Calculated properties

Task: estimate the r²SCAN+rVV10 result for CsPrMgTe3 in Cmcm.
Answer: average volume per atom 39.1 Å³ per atom

Q: What does r2SCAN meta-GGA give for Ca3ZnMnO6 in R-3c, No. 167?
A: The average volume per atom is 11.5 Å³ per atom.